PET-OMat-S (machine-learned potential) run on tetragonal ZnZr2 (I4/mmm, no. 139) finished: lowest zone-centre optic mode frequency (negative when imaginary) = 139.4 cm-1
MACE-MPA-0 (machine-learned potential) run on BaPbHf2O6 (P4/mmm) finished: lowest zone-centre optic mode frequency (negative when imaginary) = -78.52 cm-1
PBE+D3(BJ) run on P (Cmce), +0.8% biaxial strain in the (010) plane finished: lowest zone-centre optic mode frequency (negative when imaginary) = 92.98 cm-1
PET-MAD-S 1.6 (machine-learned potential) run on anatase TiO2 (I41/amd), +2% biaxial strain in the (001) plane finished: lowest zone-centre optic mode frequency (negative when imaginary) = 57.86 cm-1
PBE run on tetragonal In2AsP (P-4m2, no. 115), +2% [001] uniaxial strain, lateral dimensions fixed finished: lowest zone-centre optic mode frequency (negative when imaginary) = 57.87 cm-1
SevenNet-l3i5 (machine-learned potential) run on tetragonal Mg4YNbO8 (I-4, no. 82) finished: lowest zone-centre optic mode frequency (negative when imaginary) = 88.69 cm-1
MACE-MPA-0 (machine-learned potential) run on trigonal Al3SbAs2 (P3m1, no. 156), (0001)-plane biaxial strain: -4.5% finished: lowest zone-centre optic mode frequency (negative when imaginary) = 55.78 cm-1
PBEsol run on Ti3Al (P63/mmc) finished: lowest zone-centre optic mode frequency (negative when imaginary) = 144.5 cm-1
MACE-MPA-0 (machine-learned potential) run on rhombohedral SrGa2ZrO6 (R32, no. 155) finished: lowest zone-centre optic mode frequency (negative when imaginary) = -251.8 cm-1
GFN1-xTB (tight binding) run on tetragonal PbBi2Te4 (I-4m2, no. 119) finished: lowest zone-centre optic mode frequency (negative when imaginary) = -93.91 cm-1
PBEsol run on tetragonal InGa2Sb3 (I-4m2, no. 119), (100)-plane biaxial strain: -1.2% finished: lowest zone-centre optic mode frequency (negative when imaginary) = 38.65 cm-1
MACE-MPA-0 (machine-learned potential) run on tetragonal Si3Sn (P-4m2, no. 115) finished: lowest zone-centre optic mode frequency (negative when imaginary) = 109.8 cm-1
r2SCAN run on tetragonal Ca4BiAs (I4mm, no. 107), pressurized to 2 GPa finished: lowest zone-centre optic mode frequency (negative when imaginary) = 75.26 cm-1
PBE+D3(BJ) run on trigonal HfTe2 (P-3m1, no. 164), -1.5% axial strain in the [1-100] direction finished: lowest zone-centre optic mode frequency (negative when imaginary) = 103.9 cm-1
PET-MAD-S 1.6 (machine-learned potential) run on GeSb2Se2Te2 (I-4m2) finished: lowest zone-centre optic mode frequency (negative when imaginary) = -120.4 cm-1
PBE run on hcp Ag (P63/mmc, no. 194) finished: lowest zone-centre optic mode frequency (negative when imaginary) = 63.43 cm-1